compound; space group; case; functional; remark; result; lab value
monoclinic Mo2ReS4Se2; Cm; -0.75% isotropic strain within the (001) plane; rev-vdW-DF2; doubtful: the average over energy may be far from the value at the Fermi level itself, and can even change the other way; mean density of states in a window of roughly ±0.2 eV centred on EF 0.548 states/eV per atom; -
trigonal TiSi2C3; P3m1; -; rev-vdW-DF2; -; mean density of states in a window of roughly ±0.2 eV centred on EF 0.508 states/eV per atom; -
CaCoSb2; P4/nmm; at 6 GPa; r2SCAN+rVV10; -; "mean density of states in a window of roughly ±0.2 eV centred on EF 0.501 states/eV per atom; spin polarisation in the vicinity of the Fermi level -2.77 %; highest spin moment of any atom 0.867 μ_B"; -
monoclinic Ru2NiCu5; C2/m; -; v2-sregTM; -; mean density of states in a window of roughly ±0.2 eV centred on EF 0.848 states/eV per atom; -
cubic NpFe2; Fd-3m; -; PBEsol; -; "mean density of states in a window of roughly ±0.2 eV centred on EF 2.172 states/eV per atom; spin polarisation in the vicinity of the Fermi level -21.99 %; highest spin moment of any atom 0.416 μ_B"; ordered moment = 1.35 μB (for Fe)
tetragonal Ta8Sn; I4/mmm; -; PBEsol; -; mean density of states in a window of roughly ±0.2 eV centred on EF 1.025 states/eV per atom; -
cubic Ti3HfO; Pm-3m; -; r2SCAN+rVV10; -; mean density of states in a window of roughly ±0.2 eV centred on EF 0.670 states/eV per atom; -
LiCo2SbSe4; I-42m; -1.5% biaxial strain in the (001) plane, other dimensions held; r2SCAN; -; "mean density of states in a window of roughly ±0.2 eV centred on EF 0.783 states/eV per atom; energy relative to the unstrained structure 3.551 meV/atom; half-trace of the in-plane stress tensor (compression negative) -1.744 GPa"; -
Ti3N2; R-3c; -; PBEsol; -; mean density of states in a window of roughly ±0.2 eV centred on EF 0.422 states/eV per atom; -
hexagonal BaSb; P63/mmc; -; vdW-DF-cx; -; "mean density of states in a window of roughly ±0.2 eV centred on EF 1.204 states/eV per atom; average electron speed at the Fermi level 3.204 10⁵ m/s; relative energy E_rel (reference: P-62m structure) 289.0 meV/atom"; -
cubic CdMnAu2; Fm-3m; -; r2SCAN; -; "mean density of states in a window of roughly ±0.2 eV centred on EF 0.339 states/eV per atom; average electron speed at the Fermi level 10.85 10⁵ m/s; spin polarisation in the vicinity of the Fermi level -24.14 %; isotropic shear modulus μ (Hill approximation) 23.47 GPa; E_VRH 65.85 GPa; elastic tensor component C11 119.6 GPa"; -
orthorhombic Li4FeN2 (lithium nitridoferrate(II)); Immm; -; PBEsol; doubtful: this method may have relaxed the cell to another structure than the given one; "mean density of states in a window of roughly ±0.2 eV centred on EF 0.494 states/eV per atom; spin polarisation in the vicinity of the Fermi level 5.14 %; highest spin moment of any atom 1.316 μ_B; magnetocrystalline anisotropy energy E_MCA (positive favors an easy axis) 0.300 meV/atom; magneto-crystalline anisotropy energy (MAE) per volume (positive values favour an easy axis) 4.076 MJ/m³; orbital moment of the most magnetic element 0.108 μ_B"; -
Hf3ZrSi2Te2; P3m1; -; MS-B86bl; -; mean density of states in a window of roughly ±0.2 eV centred on EF 0.243 states/eV per atom; -
hexagonal Mo4AuGeC2; P-6m2; uniaxial [11-20] strain of -1.6%; HSE06; -; "mean density of states in a window of roughly ±0.2 eV centred on EF 0.396 states/eV per atom; energy relative to the unstrained structure 2.965 meV/atom; axial stress under uniaxial loading (tensile positive) -4.542 GPa"; -
cubic Ni7Al; Fm-3m; -; revTPSS; -; "mean density of states in a window of roughly ±0.2 eV centred on EF 1.214 states/eV per atom; spin polarisation in the vicinity of the Fermi level -61.73 %; highest spin moment of any atom 0.589 μ_B"; -
cubic TiBiO3; Pm-3m; -; PBEsol; -; "mean density of states in a window of roughly ±0.2 eV centred on EF 0.478 states/eV per atom; isotropic shear modulus μ (Hill approximation) 46.91 GPa; E_VRH 130.2 GPa; elastic tensor component C11 308.1 GPa; elastic tensor component C12 136.6 GPa; elastic tensor component C44 30.57 GPa"; -